We ran DFT (PBEsol) on orthorhombic TiNbSi2 [Cmmm, #65] (+1.2% biaxial strain in the (001) plane) and found that its wavenumber of the lowest-lying optical phonon at the Brillouin zone centre (negative if imaginary) is 67.60 1/cm.

When monoclinic Cr3CoAs4 [P2/m, #10] is calculated with PET-OMat-S (machine-learned potential), the wavenumber of the lowest-lying optical phonon at the Brillouin zone centre (negative if imaginary) is -99.77 1/cm.

When Zn2STe [P3m1] is calculated with DFT (LDA), the wavenumber of the lowest-lying optical phonon at the Brillouin zone centre (negative if imaginary) is 49.66 1/cm.

We ran DFT (PBE) on BC2N [P2221] (-1.6% biaxial strain in the (010) plane) and found that its wavenumber of the lowest-lying optical phonon at the Brillouin zone centre (negative if imaginary) is 694.6 1/cm and its average high-frequency dielectric constant is 5.606.

We ran rev-vdW-DF2 on trigonal In3GaTe2Se2 [P3m1, #156] and found that its wavenumber of the lowest-lying optical phonon at the Brillouin zone centre (negative if imaginary) is 15.98 1/cm.

When cubic TmNiP [F-43m, #216] is calculated with PET-OMat-S (machine-learned potential), the wavenumber of the lowest-lying optical phonon at the Brillouin zone centre (negative if imaginary) is 197.7 1/cm.

We ran GFN1-xTB (tight binding) on TaMo3S8 [Imm2] (remark: doubtful: it relaxed to a cell whose proportions differ from the given one's by over 8%) and found that its wavenumber of the lowest-lying optical phonon at the Brillouin zone centre (negative if imaginary) is 20.18 1/cm.

When rhombohedral CuAlTi2O6 [R3, #146] is calculated with r2SCAN+D3(BJ), the wavenumber of the lowest-lying optical phonon at the Brillouin zone centre (negative if imaginary) is 89.79 1/cm.

When monoclinic hafnium diselenide [P2_1/c, #14] (-2% biaxial strain in the (100) plane) is calculated with DFT (r2SCAN), the wavenumber of the lowest-lying optical phonon at the Brillouin zone centre (negative if imaginary) is 55.82 1/cm.

When PdAuSn8 [C222] is calculated with MACE-MPA-0 (machine-learned potential), the wavenumber of the lowest-lying optical phonon at the Brillouin zone centre (negative if imaginary) is 27.55 1/cm.

We ran rev-vdW-DF2 on rhombohedral lithium aluminum telluride [R3m, #160] and found that its wavenumber of the lowest-lying optical phonon at the Brillouin zone centre (negative if imaginary) is 39.55 1/cm.

We ran MACE-MPA-0 (machine-learned potential) on tetragonal In4P2AsSb [P-4m2, #115] (at 6 GPa) and found that its wavenumber of the lowest-lying optical phonon at the Brillouin zone centre (negative if imaginary) is 38.99 1/cm.

We ran PET-MAD-S 1.6 (machine-learned potential) on WGe2SiO8 [Cmm2] and found that its wavenumber of the lowest-lying optical phonon at the Brillouin zone centre (negative if imaginary) is 164.0 1/cm.

We ran PET-OMat-S+D3(BJ) (machine-learned potential) on tetragonal Mg2SnSiN4 [I-4, #82] and found that its wavenumber of the lowest-lying optical phonon at the Brillouin zone centre (negative if imaginary) is 222.5 1/cm.

When cubic europium hexaboride [Pm-3m, #221] is calculated with PET-OMat-S (machine-learned potential), the wavenumber of the lowest-lying optical phonon at the Brillouin zone centre (negative if imaginary) is 72.95 1/cm.

We ran DFT (LDA) on PdO [P42/mmc] (on the lattice of NiO) and found that its wavenumber of the lowest-lying optical phonon at the Brillouin zone centre (negative if imaginary) is 160.4 1/cm.